* GaAl$_5$As$_6$ (#25), pressurized to 0.5 GPa: PET-OMat-S (machine-learned potential) volume 23.4 Å3/atom
* tritungsten carbide (W$_3$C) (#62), with the lattice vectors of Cr$_3$C: DFT-PBEsol density of states within about 0.4 eV of the Fermi energy 0.380 states/eV per atom, arithmetic mean of the Voigt and Reuss shear moduli 343.8 GPa, Hill Young's modulus E$_H$ 930.0 GPa, Hill-averaged Poisson ratio 0.353, longitudinal sound velocity v$_l$ (polycrystalline) 7.802 km/s, isotropic aggregate V$_S$ 3.722 km/s